Compound; Case; Theory; Remark; Result
the aqueous oxidation of the Ge-Si bond of GeH2(SiH3)-SiH3 (a cluster model of SiGe) by H2O2; 6 further explicit waters, etchant at 1 mol/L, an alternative to the lowest path found, one-step oxidation; ωB97M-V/C-PCM//B3LYP-D4; "this method missed its lab check; ωB97M-V's barriers for Ge and SiGe are far above those from measured etch rates"; ΔG‡(25 °C, largest rise from reactants or any earlier minimum) 133.6 kJ/mol
Sc–N bond cleavage in ScCl2(H2O)-NHSc(OH)2(H2O) (a cluster model of ScN) by HF together with H3O⁺ in aqueous solution; 1 M pre-complexed etchant, +3 explicit H2O, new metal-ligand bond forms first; PBE0-D3(BJ)/SMD//B3LYP-D4; "this method missed its lab check; a structure keeps a stray imaginary mode; rough, as its top isn't a saddle; the metal has fewer neighbors than in many solids, so may react far more easily than its film; the metal may hold too few waters; ωB97M-V's barriers on metals are below measured ones; forms with a further bridge, which can be much lower, were left out"; "ΔG‡(25 °C, largest rise from reactants or any earlier minimum) 65.2 kJ/mol; per-bond log10 TST rate (rate in s⁻¹) for 1 M preassociated etchant at T = 25 °C 1.4"
Si–N bond cleavage in SiF3-NHCH3 (a cluster model of SiCN) by HF2⁻ in aqueous solution; explicit solvation by 3 further H2O, 1 mol dm⁻³ etchant, associative mechanism as an alternative to the lowest route found; PBE0-D3(BJ)/SMD//B3LYP-D4; "this method missed its lab check; ωB97M-V's Si-N barriers are far below those from measured etch rates"; ΔG‡(25 °C, largest rise from reactants or any earlier minimum) 59.7 kJ/mol
the aqueous cleavage of the Zr-O bond of ZrF3-OSi(OH)3 (a cluster model of a silicate of Zr) by H3PO4; 3 further explicit waters, etchant at 1 mol/L, an alternative to the lowest path found, a path on which the metal first binds the new group; PBE0-D3(BJ)/SMD//B3LYP-D4; "this method missed its lab check; the metal has fewer neighbors than in many solids, so may react far more easily than its film; the metal may hold too few waters; ωB97M-V's barriers on metals are below measured ones; forms with a further bridge, which can be much lower, were left out"; ΔG‡(25 °C, largest rise from reactants or any earlier minimum) 36.2 kJ/mol
Si-Si bond cleavage in SiH(SiH3)2-SiH3 (a cluster model of silicon) by HF2⁻ in aqueous solution; no extra explicit H2O, [etchant] = 1 M, alternative associative pathway, not the lowest found; ωB97M-V/SMD//B3LYP-D4; "this method missed its lab check; with so few waters the barrier may be far off"; ΔG‡(25 °C, largest rise from reactants or any earlier minimum) 88.5 kJ/mol
the aqueous cleavage of the Si-O bond of Si(OSiH3)2F-OSiH3 (a cluster model of SiO2) by H3PO4 with H3O⁺; 3 further explicit waters, etchant at 1 mol/L, its parts already together, associative path; r²SCAN-D4/SMD//B3LYP-D4; this method missed its lab check; "ΔG‡(25 °C, largest rise from reactants or any earlier minimum) 70.4 kJ/mol; per-bond log10 TST rate (rate in s⁻¹) for 1 M preassociated etchant at T = 25 °C 0.5"
cleavage of the Hf–O bond of the hafnium silicate cluster model Hf(OSiH3)2(OH)-OSiH3 by OH⁻ in water; hydrolytic pathway, 1 M etchant, 3 added explicit waters; LC-ωPBE-D3(BJ)/SMD//B3LYP-D4; "this method missed its lab check; the metal has fewer neighbors than in many solids, so may react far more easily than its film; the metal may hold too few waters; ωB97M-V's barriers on metals are below measured ones; forms with a further bridge, which can be much lower, were left out"; "ΔG‡(25 °C, largest rise from reactants or any earlier minimum) 56.9 kJ/mol; log10(k_Eyring/s⁻¹) per bond at 25 °C with 1 mol/L etchant 2.8"
anionic HF2⁻ cleavage of the Sn-O bond of the Sn(OH)3-OSn(OH)2CH3 cluster (tin-oxo resist model) in water; 3 extra explicit H2O, [etchant] = 1 M, incoming ligand coordinates to the metal first; ωB97M-V/C-PCM//B3LYP-D4; "this method missed its lab check; the metal has fewer neighbors than in many solids, so may react far more easily than its film; the metal may hold too few waters; ωB97M-V's barriers on metals are below measured ones; forms with a further bridge, which can be much lower, were left out"; "ΔG‡(25 °C, largest rise from reactants or any earlier minimum) 48.5 kJ/mol; log10(k_Eyring/s⁻¹) per bond at 25 °C with 1 mol/L etchant 4.3"
reaction in which OH⁻ cleaves the Zr–N bond of Zr(OH)3-NHZr(OH)3, a model fragment of an oxidised zirconium nitride surface, in an aqueous medium; hydrolytic pathway, 1 M etchant, 3 added explicit waters; PBE0-D3(BJ)/SMD//B3LYP-D4; "this method missed its lab check; the metal has fewer neighbors than in many solids, so may react far more easily than its film; the metal may hold too few waters; ωB97M-V's barriers on metals are below measured ones; forms with a further bridge, which can be much lower, were left out"; "ΔG‡(25 °C, largest rise from reactants or any earlier minimum) 50.5 kJ/mol; log10(k_Eyring/s⁻¹) per bond at 25 °C with 1 mol/L etchant 4.0"
the aqueous cleavage of the Si-N bond of SiCl(OH)2-NHSiH3 (a cluster model of nitride with leftover Cl) by HF with HCl; 3 further explicit waters, etchant at 1 mol/L, its parts already together, associative path; PBE0-D3(BJ)/SMD//B3LYP-D4; "this method missed its lab check; ωB97M-V's Si-N barriers are far below those from measured etch rates"; "ΔG‡(25 °C, largest rise from reactants or any earlier minimum) 43.8 kJ/mol; per-bond log10 TST rate (rate in s⁻¹) for 1 M preassociated etchant at T = 25 °C 5.1"
ClO⁻-mediated Ge–Ge bond oxidation of the Ge model cluster Ge(GeH3)3–GeH3 in water; 3 additional explicit water molecules, 1 M etchant, single-step oxidation; ωB97M-V/SMD//B3LYP-D4; "this method missed its lab check; only the oxidant's O transfer was searched, and its Cl transfer may be much faster; ωB97M-V's barriers for Ge and SiGe are far above those from measured etch rates"; "ΔG‡(25 °C, largest rise from reactants or any earlier minimum) 111.9 kJ/mol; log10(k_Eyring/s⁻¹) per bond at 25 °C with 1 mol/L etchant -6.8; log_10 of the per-bond second-order Eyring rate constant (M⁻¹ s⁻¹) at 25 °C in the dilute limit -6.8"
aqueous cleavage of the Si-C bond of SiF3-CH=CH2 (a cluster model of a low-k film, as made or after a plasma) by water; in pure water, 3 extra waters treated explicitly, associative pathway other than the most favorable one found; ωB97M-V/SMD//B3LYP-D4; this method missed its lab check; ΔG‡(25 °C, largest rise from reactants or any earlier minimum) 121.0 kJ/mol
Ge–Ge bond oxidation in GeH2(GeH3)-GeH3 (a germanium cluster model) by H2O2 in aqueous solution; 4 additional explicit water molecules, 1 M etchant, single-step oxidation; LC-ωPBE-D3(BJ)/SMD//B3LYP-D4; "this method missed its lab check; ωB97M-V's barriers for Ge and SiGe are far above those from measured etch rates"; "ΔG‡(25 °C, largest rise from reactants or any earlier minimum) 189.1 kJ/mol; log10(k_Eyring/s⁻¹) per bond at 25 °C with 1 mol/L etchant -20.3"
Si–N bond cleavage by aqueous OH⁻ in the silicon nitride cluster model Si(NH2)2F-NHSiH3; 6 additional explicit water molecules, 1 M etchant, associative mechanism; LC-ωPBE-D3(BJ)/SMD//B3LYP-D4; "this method missed its lab check; ωB97M-V's Si-N barriers are far below those from measured etch rates"; "ΔG‡(25 °C, largest rise from reactants or any earlier minimum) 51.3 kJ/mol; log10(k_Eyring/s⁻¹) per bond at 25 °C with 1 mol/L etchant 3.8"
H2SO4-induced splitting of Ga(OH)2(H2O)-OGa(OH)2(H2O) (Ga2O3 model cluster) at its Ga–O bond under aqueous conditions; 3 extra explicit H2O, [etchant] = 1 M (pre-associated), not the lowest path found, metal first coordinates the incoming group; LC-ωPBE-D3(BJ)/SMD//B3LYP-D4; "this method missed its lab check; the metal has fewer neighbors than in many solids, so may react far more easily than its film; the metal may hold too few waters; ωB97M-V's barriers on metals are below measured ones; forms with a further bridge, which can be much lower, were left out"; ΔG‡(25 °C, largest rise from reactants or any earlier minimum) 55.0 kJ/mol
the aqueous cleavage of the Si-O bond of Si(OH)3-OAs(OH)2 (a cluster model of arsenic-doped oxide) by H3PO4 with H3O⁺; 3 further explicit waters, etchant at 1 mol/L, its parts already together, an alternative to the lowest path found, associative path; ωB97M-V/SMD//B3LYP-D4; "this method missed its lab check; a structure keeps a stray imaginary mode"; ΔG‡(25 °C, largest rise from reactants or any earlier minimum) 60.6 kJ/mol